Compound	Symmetry	System	Method	Result
MgInAlO4	R3m	-0.8% biaxial strain in the (0001) plane	MACE-MPA-0 (machine-learned potential)	energy difference ΔE with respect to the unstrained lattice 1.281 meV per atom; mean in-plane normal stress in the tension-positive convention -2.257 GPa
MgSiO3	R3c	-	WC	CBM effective mass 0.43 m₀